* a free-standing (001) film of 6 cation layers cut from monoclinic (P21/c) Hf0.5Zr0.5O2, Hf and Zr in alternate planes, 2×1 cell, bare, doped with 2 Dy for Hf and 1 O vacancy per 53 Å² cell, dopants in the second cation layer at the face with the lower vacuum level before doping: r2SCAN+rVV10 (remark: not checked against measurements) Dy incorporation energy per Dy (bixbyite Dy2O3 in, monoclinic HfO2 out) 0.480 eV per Dy, Δ(ΔE_vac) on doping (higher minus lower vacuum-level face of the undoped film) -0.61 eV